{"compound": "HgZn3Se2Te2", "space_group": "Pmm2, #25", "system": "+0.5% uniaxial strain parallel to [100]", "method": "PET-MAD-S 1.6+D3(BJ) (machine-learned potential)", "lowest zone-center optical phonon frequency (negative if imaginary) [cm^-1]": 26.25}
{"compound": "GeSi7", "space_group": "Pm, #6", "system": "+2.4% uniaxial strain parallel to [001]", "method": "PBEsol", "lowest zone-center optical phonon frequency (negative if imaginary) [cm^-1]": 76.65}
{"compound": "tungsten disulfide", "space_group": "P6_3/mmc, #194", "system": "(0001) biaxial strain, ε = +0.8%", "method": "PBE+D3(BJ)", "lowest zone-center optical phonon frequency (negative if imaginary) [cm^-1]": 29.25, "average high-frequency dielectric constant": 11.69, "experiment": "unstrained WS2 (3R, R3m): electronic permittivity 19 (in the basal plane, 298 K, derived from reflectance at 0.83 um)"}
{"compound": "antiperovskite Ca3SnO", "system": "(001) biaxial strain, ε = -1.5%", "method": "optB86b-vdW", "lowest zone-center optical phonon frequency (negative if imaginary) [cm^-1]": 112.8}